Simulation summary

- Si3N4 on the polar planes of Al0.25Ga0.75N, Al atom (bonded to 4 N at 1.87 to 1.93 Å; 2.0 Å from the defect's centre; 3.1 Å into the Al0.25Ga0.75N from the interface at the N face (000-1) of Al0.25Ga0.75N) at interstitial H (charge +1; 5.1 Å into the Al0.25Ga0.75N from the interface at the N face (000-1) of Al0.25Ga0.75N) in a stack: HSE06 (remark: one small model of the interface) IAO partial charge on Al in the ground state 1.06 e
- amorphous-Al2O3/β-Ga2O3(-201) stack, Al atom (bonded to 4 O at 1.75 to 1.83 Å; 2.4 Å from the defect's centre; 2.3 Å into the amorphous Al2O3 from the interface) at an O vacancy with added 2 H (charge +2; 0.6 Å into the amorphous Al2O3 from the interface) in a stack: HSE06 (remark: one small model of the interface; the glass has partly ordered; atoms move off their sites) IAO partial charge on Al in the ground state 1.30 e
- a-Al2O3-coated a-InGaZnO4, Al atom (bonded to 5 O at 1.78 to 1.93 Å; 4.7 Å from the defect's centre; 1.1 Å into the amorphous Al2O3 from the interface) at an O vacancy with added N (charge +5; 1.9 Å into the amorphous InGaZnO4 from the interface) in a stack: HSE06 (remark: one small model of the interface; includes a wider rearrangement of the stack; an unsure alignment; atoms move off their sites; the passivant doesn't stay bonded at the defect) IAO partial charge on Al in the ground state 1.29 e
- Al2O3 layer on the (001) surface of germanium, Al atom (bonded to 5 O at 1.77 to 2.07 Å; 3.6 Å from the defect's centre; 4.4 Å into the amorphous Al2O3 from the interface) at an O vacancy (charge 0; 3.5 Å into the amorphous Al2O3 from the interface) in a stack: HSE06 (remark: one small model of the interface) IAO partial charge on Al in the ground state 1.33 e